DFT results

Crystal	Theory	Remark	Result
a-Ga20Ge18Se12S50 (at.%)	r2SCAN+rVV10	a learned potential made the glass	density ρ 3.43 g cm⁻³
Co64Cr5B31 amorphous alloy (at.%)	DFT (r2SCAN)	a learned potential made the glass	density ρ 7.893 g cm⁻³; average CN 11.9; average nearest-neighbor bond length 2.350 Å; formation energy per atom 0.000 eV/atom